Ba₃Rh₂MoO₉ in P6₃/mmc was studied in r²SCAN, where its single-crystal elastic constant C11 equals 234 GPa, its single-crystal elastic constant C12 equals 93.8 GPa, its single-crystal elastic constant C13 equals 99.0 GPa, its single-crystal elastic constant C33 equals 250 GPa and its single-crystal elastic constant C44 equals 51.9 GPa.

Within r2SCAN+U, MnRhTeO6 in P-31c is found to have a main component V_zz of the EFG tensor at Te of 5.15 ×10²¹ V/m², an asymmetry parameter η of the Te EFG tensor of 0.01, a main component V_zz of the EFG tensor at O of -12.1 ×10²¹ V/m², an asymmetry parameter η of the O EFG tensor of 0.43, a magnitude of C_Q(O) of 7.46 MHz and a max. NQR freq. (O) of 2.17 MHz.

SrCuMg(PO4)2 in P-1 was studied in r²SCAN, where its electron mass 12° off the [110] direction equals 11 m_e and its electron effective mass at 12° from the normal to the ab plane equals 45 m_e.

Tl₃LaTb₂Te₆ in C2/m was studied in HSE06 (remark: 4f levels left out), where its computed band gap E_g equals 1.1 eV.